Calculated properties

SnCa8Ba7O16 (#6) / r2SCAN0 / energy of formation -2.8 eV per atom
Zr7C4N2S2 (#164) / DFT-r2SCAN / energy of formation -1.4 eV per atom
PtBaLi (#129) / r2SCAN+rVV10 / energy of formation -0.6 eV per atom
CaHfO3 (R3c) / DFT-r2SCAN / energy of formation -3.6 eV per atom [experimental value: CaHfO3 (Pnma): formation enthalpy = -425.1 kcal/mol (298 K)]
NiSmGe (#62) / DFT-r2SCAN / energy of formation -0.8 eV per atom
HgZnGa3As3Se2 (P1) / DFT-r2SCAN / energy of formation -0.5 eV per atom
ZnMnF6 (R-3) / r2SCAN+rVV10 / energy of formation -2.7 eV per atom
Mo3KTe3 (#176) / r2SCAN+rVV10 / energy of formation -0.6 eV per atom
MgCu4In (F-43m) / DFT-r2SCAN / energy of formation -0.1 eV per atom
Ni5Co12Sc7 (#215) / DFT-r2SCAN / energy of formation -0.3 eV per atom
W2Ta (#139) / DFT-PBEsol / energy of formation -0.1 eV per atom
Cu24Al7Sb (Imm2) / DFT-r2SCAN / energy of formation -0.2 eV per atom
BiAc3S3 (#161) / r2SCAN+rVV10 / energy of formation -2.1 eV per atom
Zn4Ni7Te2 (#99) / DFT-r2SCAN / energy of formation -0.2 eV per atom
VMgO2 (#227) / DFT-HSE06 / energy of formation -2.6 eV per atom
NiPtAl2 (Fm-3m) / r2SCAN+rVV10 / energy of formation -0.8 eV per atom